Computed values

aqueous cleavage of the Si-Si bond of Si(OH)3-SiH2CH3 (a cluster model of carbon-doped silicon) by F⁻, associative attack at 1 molar etchant, with 3 more water molecules included explicitly
functional: LC-ωPBE-D3(BJ)/SMD//B3LYP-D4
remark: this method missed its lab check
Gibbs energy of activation at 25 °C taken as the largest increase from the reactants or any preceding minimum: 99.3 kJ/mol
log10 k (Eyring, per bond, k in s⁻¹, 25 °C, 1 M etchant): -4.6

a-InZnO (In:Zn = 1:5), O atom (bonded to 5 Zn; 2.71 Å from the defect) at an O vacancy (charge 0; the missing O was bonded to 2 In and 2 Zn; nearest metals In at 1.5 Å, Zn at 2.0 Å, In at 2.5 Å, Zn at 2.5 Å and Zn at 3.3 Å)
functional: r²SCAN
remark: not checked against measurements; a learned potential made the glass; includes a lasting rearrangement of the glass; with the core hole its sign may differ
initial-state ΔBE(O 1s) vs. the O mean in the defect-free film: -0.12 eV
O 1s binding energy shift in the initial-state approximation, relative to the same atom without the defect: 0.02 eV

NaCl-type GaN with 16.7% Li and 16.7% Ta substitution on the cation sublattice, fully relaxed Ga₃₂Li₈Ta₈N₄₈ supercell, one special quasi-random structure
functional: r2SCAN+rVV10
remark: this method missed its lab check
energy above the wurtzite phase: 262.1 meV per formula unit

CuBe (space group Pm3̄m, no. 221), cleavage along the (211) plane, both surfaces Cu–Be terminated, initial interplanar distance 1.09 Å at the cleavage plane
functional: r²SCAN
normal traction Tn at rigid opening δ = 0.15 Å: 15.3 GPa
normal traction Tn at rigid opening δ = 0.3 Å: 23.5 GPa
normal traction Tn at rigid opening δ = 0.45 Å: 27.8 GPa
normal traction Tn at rigid opening δ = 0.6 Å: 29.1 GPa
normal traction Tn at rigid opening δ = 0.8 Å: 28.0 GPa
normal traction Tn at rigid opening δ = 1.05 Å: 24.7 GPa

amorphous Ga₂O₃, O atom (neighbours Ga at 1.90 Å (which has 5 O), Ga at 1.90 Å (5 O), Ga at 1.95 Å (6 O)), pristine, quenched model 8, 1 eV broadening, energies calibrated against the measured ZnO peak
functional: r2SCAN with half a core hole
remark: not checked against measurements; a learned potential made the glass
cross section at the 1st of 3 maxima in the O K-edge NEXAFS spectrum: 1.21 Mb
σ_abs at O K-edge peak 2 of 3: 1.02 Mb
absolute height of the 3rd of 3 oxygen K-edge absorption peaks: 0.72 Mb

monoclinic P21/c HfO₂ co-doped with Sr (6.25%) and Nb (12.5%) on the cation sublattice, fully relaxed Hf₂₆Nb₄Sr₂O₆₄ supercell, one special quasi-random structure
functional: HSE06 on r2SCAN+rVV10 geometries
remark: not checked against measurements
HOMO offset relative to the polar orthorhombic Pca2_1 phase, with levels aligned at the anions: -0.02 eV
anion-aligned conduction band edge, with the polar Pca21 phase's conduction band edge as zero: -0.03 eV

amorphous In-Ga oxide (In:Ga = 1:5), O atom (bonded to 1 In and 2 Ga at 1.89 to 2.17 Å), defect-free, quenched sample 4
functional: r²SCAN
remark: such values missed their lab check; a learned potential made the glass
¹⁷O C_Q: 3.82 MHz
ηQ: 0.15

gas-phase ion-pair formation e⁻ + GeCl3(NMe2) → GeCl3⁻ + NMe2⁺ (rearranged) + e⁻
functional: PBE0-D3(BJ)//ωB97X-D3(BJ)
remark: not checked against measurements
thermochemical threshold at 0 K: 5.06 eV

amorphous HfO₂ with a surface OH density of 6.7 nm⁻², surface Hf atom (bonded to 6 O, and to I of the adsorbate; 3.2 Å below the adsorbate-free surface's top heavy atom) beside reacted SiI4 (split into I3Si (on O) and I (on Hf)), coverage 0.84 × 10¹⁴ cm⁻²
functional: HSE06 ΔSCF on r2SCAN+rVV10 geometries
remark: its lab check passed, but had no case like this; one small patch, and a learned potential made the glass; other products may be lower; less sure for a transition metal in a compound
Hf 4f7/2 binding energy shift relative to the substrate peak: 0.34 eV

AlP (F-43m) with Be on 3.12% of the Al sites (7.6×10²⁰ cm⁻³), periodic array of neutral dopants, at the undoped r2SCAN lattice, no spin-orbit coupling
functional: TASK on r2SCAN geometries
remark: not checked against measurements
E_VBM − EF of the pure host at equal hole concentration with a homogeneous compensating background charge: 0.132 eV

H₃PO₄ attack on a Ga(OH)₂(H₂O)-OGa(OH)₂(H₂O) cluster representing Ga₂O₃ with Ga–O bond rupture in aqueous medium, 1 M etchant, 3 more waters treated explicitly, bond from the metal to the incoming group forms first
functional: ωB97M-V/SMD//B3LYP-D4
remark: this method missed its lab check; the metal has fewer neighbors than in many solids, so may react far more easily than its film; the metal may hold too few waters; ωB97M-V's barriers on metals are below measured ones; forms with a further bridge, which can be much lower, were left out
Gibbs energy of activation at 25 °C taken as the largest increase from the reactants or any preceding minimum: 28.5 kJ/mol
log10 k (Eyring, per bond, k in s⁻¹, 25 °C, 1 M etchant): 7.8

reaction Ir(C2H4)2(Cp)* → Ir(C2H4)2* + (Cp)* on Ir(111) precovered with 3.7 NH per nm², 1.61 nm² of surface per periodic cell
functional: RPBE//rev-vdW-DF2
remark: the layer has a lower arrangement that the search missed; the search may have missed a lower arrangement of the layer; a lower path, on which other bonds change too, may exist; the clean surface's value is doubtful; the saddle is mainly another motion than the bond's breaking; it binds differently on the clean surface
change in transition-state energy from the clean surface, with both energies relative to the gas: 1.38 eV

a-In–Ga–Zn–O with cation ratio In:Ga:Zn = 1:1:4, Ga atom (bonded to 4 O; 3.47 Å from the defect) at interstitial H (charge +1; as a hydroxyl; nearest metals Zn at 2.4 Å, Ga at 2.4 Å, Zn at 2.6 Å, In at 2.7 Å and Ga at 2.8 Å)
functional: HSE06 on r2SCAN geometries
remark: such values missed their lab check; a learned potential made the glass; includes a lasting rearrangement of the glass
⁷¹Ga QCC (C_Q): 17.2 MHz

AlN(101̄0) with OH and H coadsorbed one per site on all first-layer Al and N atoms respectively, band of the antisymmetric C-H stretch of CH3 bonded to Si (6 modes per cell) at the reacting site after the step O-H* + SiMe3(NMe2) → O-SiMe3* + HNMe2, cell covering 0.9 square nanometres
functional: r2SCAN+rVV10
remark: not checked against measurements; the product may have lower forms
IR intensity per cell with the field normal to the surface: 22 km/mol

reaction MoO2(acac)2* → MoO(acac)2* + O* on Mo(110) precovered with 9.1 CO per nm², 1.75 nm² cell, acac: acetylacetonate
functional: RPBE//rev-vdW-DF2
remark: the barrier may be too high, as the path starts above the reactants' lowest state; it binds differently on the clean surface
change in transition-state energy from the clean surface, with both energies relative to the gas: 3.97 eV

F_i in a-In-Ga-Zn-O (In:Ga:Zn = 1:3:6)
functional: r²SCAN
remark: a learned potential made the glass; not checked against measurements; a lower hop is often missed; one hop doesn't show how mobile it is
SD of the lowest hop barrier over sites, F hopping at charge -1: 0.45 eV

reaction Ti(N(CH3)2)2Cl2* + Si* → Ti(N(CH3)2)2Cl* + SiCl* on Si-terminated C49-TiSi2(021) (axes a < c < b)
functional: harmonic transition-state theory on r2SCAN+rVV10//rev-vdW-DF2
remark: the same calculation in rev-vdW-DF2 missed its lab check on barriers
log10(kf/s⁻¹) at 200 °C, per site at unit coverages: 5.5
log10(kf/s⁻¹) at 300 °C, per site at unit coverages: 6.6
log10(kf/s⁻¹) at 400 °C, per site at unit coverages: 7.4
common logarithm of the rate constant of the back reaction in s⁻¹ per site, at 300 °C and unit coverages: 4.5

diamond (C), substitutional S impurity paired with a substitutional N impurity (SC–NC), charge +2, spin 1/2, about C3v symmetry, nucleus: C with 3 C at 1.52 to 1.53 Å and 1 S at 1.68 Å, 2.95 Å from the atom with the most spin, mean of 3 alike
functional: PBEsol on HSE06 geometries
¹³C isotropic hyperfine parameter a_iso: -4.26 MHz
b(¹³C) (where A∥ = a + 2b): 1.57 MHz
atomic spin population (Voronoi partitioning): 0.012 electrons

a-In–Ga–Zn–O with cation ratio In:Ga:Zn = 2:1:2, O atom (of a hydroxyl; neighbours In at 2.10 Å (which has 5 O), In at 2.20 Å (6 O); H at 1.008 Å; 1.01 Å from the defect) at interstitial H (charge +1; as a hydroxyl; nearest metals Zn at 2.5 Å, In at 2.6 Å, In at 2.7 Å, Zn at 2.9 Å and In at 3.1 Å)
functional: r2SCAN with a full core hole
remark: such values missed their lab check; a learned potential made the glass
O K-edge XAS onset shift vs. the same atom in the defect-free structure: 1.40 eV
O K-edge XANES centroid shift (same atom, with defect minus without): 1.18 eV

a-GaZnO (Ga:Zn = 1:2), O atom (bonded to 4 Zn; 2.68 Å from the defect) at interstitial H (charge +1; as a hydroxyl; nearest metals Zn at 2.3 Å, Zn at 2.5 Å, Ga at 2.6 Å, Zn at 2.8 Å and Zn at 2.9 Å)
functional: HSE06 on r2SCAN geometries
remark: such values missed their lab check; a learned potential made the glass
¹⁷O C_Q: -1.96 MHz

BCl3 adsorbed on bare β-Si3N4(10-10), coverage 0.76 per nm², intact
functional: r2SCAN+rVV10
remark: not checked against measurements; at best metastable, as a reacted form is lower in r2SCAN+rVV10; a bond of the surface opens
Ead (negative values indicate attraction to the surface): -1.16 eV

polar Pca2₁ phase of Hf₀.₅Zr₀.₅O₂ with 6.25 cat.% Tb and compensating vacancies on 1.56% of O sites, zero stress, single Hf₁₅Zr₁₅Tb₂O₆₃ SQS, homogeneous polarization switching via Pbcm, O ions crossing the cation planes
functional: r²SCAN
remark: the same calculation in r2SCAN+rVV10 missed its lab check; real films switch at far lower fields
intrinsic coercive field from max. dE/dP along the path, forward switching: 17.8 MV/cm
intrinsic coercive field from the maximum slope of the switching path, backward: 16.9 MV/cm

ZnTe (F-43m) with I on 1.56% of the Te sites (2.8×10²⁰ cm⁻³), periodic array of neutral dopants, at the undoped r2SCAN+rVV10 lattice, no spin-orbit coupling
functional: LAK on r2SCAN geometries
remark: not checked against measurements
root-mean-square matrix element for electron scattering by dopants, multiplied by the cell volume, at wavevector transfer 0.90 Å⁻¹ and 0.42 eV from the band edge: 110 eV Å³

BN (space group F-43m), Mn on B's site, charge +1, spin 1/2, about D2d symmetry, nucleus: B with 4 N at 1.56 to 1.57 Å, 3.62 Å from the atom with the most spin, mean of 4 alike
functional: DD-PBE0 on HSE06 geometries
¹¹B Fermi contact term A_iso: 0.14 MHz
¹¹B anisotropic hyperfine constant b (A∥ = a + 2b): 0.58 MHz
¹¹B nuclear quadrupole coupling eQV_zz/h: -0.12 MHz
atomic spin population (Voronoi partitioning): 0.000 electrons

otherwise hydrogen-saturated 2×1 silicon (001) surface, band of the antisymmetric Ge-H stretch of GeH3 bonded to Si (mixed with the antisymmetric Ge-H stretch of GeH3 bonded to Ge; 2 modes per cell) at the reacting site after the step Ge2H6(g) → GeH3* + GeH3* (at the two atoms of one dimer (bare Si and bare Ge)), cell covering 2.4 square nanometres
functional: r2SCAN+rVV10
remark: not checked against measurements; the product may have lower forms
IR intensity per cell with the field normal to the surface: 1.5 km/mol

intermediate of the gas-phase protolysis Ru(C2H5)Cp(CO)2 + CH3CH(CH3)OH → Ru(CH3CH(CH3)O)Cp(CO)2 + C2H6, singlet, in which the incoming O or N is bound to a CO's carbon, off the path
functional: PW6B95-D3(BJ)//ωB97X-D3(BJ)
remark: not checked against measurements
relative enthalpy at 298 K (vs. separated reactants): 43.4 kJ/mol

initially clean ZrN(100) with 9.5 nm⁻² N exchanged for O, removal of one surface atom as ZrO2(g), simulation cell with a 0.84 nm² cross-section parallel to the surface
functional: rev-vdW-DF2//r2SCAN+rVV10
remark: not checked against measurements; an upper bound
removal energy at the easiest site found, with any ligands taken from the surface: 8.78 eV

a-In–Ga–Zn–O with cation ratio In:Ga:Zn = 2:3:1, O atom (bonded to 2 Ga and 1 Zn; 2.14 Å from the defect) at interstitial H (charge -1; as a hydroxyl; nearest metals Zn at 2.4 Å, Zn at 2.5 Å, In at 2.6 Å, Ga at 2.9 Å and Ga at 3.3 Å)
functional: LAK on r2SCAN geometries
remark: such values missed their lab check; a learned potential made the glass; metals trap two of the electrons, and in HSE06 such forms are almost never as stable as charge +1; includes a lasting rearrangement of the glass
¹⁷O C_Q: 4.62 MHz

ZnInGaO4 (space group R3m), K on In's site, ordered model, charge -2, no free-carrier scattering, 1e20 defects/cm³
functional: r2SCAN + T-matrix and Boltzmann transport
remark: this method missed its lab check on dopants that give free carriers; the real, disordered material conducts heat much less well
mode-averaged phonon scattering rate at 0.5 THz due solely to defect-induced mass disorder: 0.0068 ns⁻¹
mode-averaged phonon scattering rate at 1 THz due solely to defect-induced mass disorder: 0.10 ns⁻¹
mode-averaged phonon scattering rate at 1.5 THz due solely to defect-induced mass disorder: 0.51 ns⁻¹
mode-averaged phonon scattering rate at 2 THz due solely to defect-induced mass disorder: 1.1 ns⁻¹
mode-averaged phonon scattering rate at 3 THz due solely to defect-induced mass disorder: 12 ns⁻¹
mode-averaged phonon scattering rate at 4 THz due solely to defect-induced mass disorder: 19 ns⁻¹

an N vacancy near the interface of Al2SiO5 on GaN(0001), 6.2 Å into the GaN from interface 2, the N face, (000-1), of GaN against Al2SiO5, at a site bonded to 4 Ga
functional: HSE06
remark: one site in one model
net spin magnetic moment in charge state +1: 0.00 Bohr magnetons
shortest Ga···Ga separation across the vacancy, charge state +1: 3.12 Å

the reaction Ru(dmbd)(CO)3(g) + 5/4 CH3OH(g) → Ru(s) + 5/4 dmbd(g) + 3/2 CO2(g) + 5/4 HCHO(g), dmbd: 2,3-dimethylbutadiene
functional: CCSD(T) with measured sublimation enthalpies
ΔHr at 298 K: 0.61 eV

a-SiO₂ with 4.1 F atoms/nm², etch step (*O)SiF3 + HF(g) + HF(g) → *OH + HF(g) + SiF4(g) (HF breaking the last Si-O back bond, with a second HF as the proton's relay; once the site has reacted with 2 HF), at the silicon atom originally bound to fluorine at 1.56, 1.57 and 1.57 Å and to oxygen at 1.60 Å, with the 1.60 Å bond being cleaved, 1.45 nm² slab model
functional: r2SCAN+rVV10
remark: one patch of a glass that a learned potential made; one site of one small amorphous model; the surface is metastable, as it has a lower form
lower bound on the imaginary frequency of the transition state: 754 1/cm